First-principles data

An H atom (of a hydroxyl; nearest O at 0.967 and 2.44 Å; its O has Zn at 1.96 Å (which has 4 O), Zn at 1.97 Å (4 O)) at interstitial H (charge -1; as a hydroxyl; nearest metals Zn at 2.4 Å, Zn at 2.4 Å, Zn at 2.6 Å, Zn at 2.8 Å and Zn at 2.9 Å) in non-crystalline In-Zn oxide of metal composition In:Zn = 1:5 was studied in LAK on r²SCAN geometries (remark: such values missed their lab check, which had only other elements; a learned potential made the glass; it may ionize in a larger cell; metals trap two of the electrons, and in HSE06 such forms are almost never as stable as charge +1; includes a lasting rearrangement of the glass), where its quadrupole coupling C_Q of ²H equals 0.301 MHz and its field-gradient asymmetry η equals 0.03.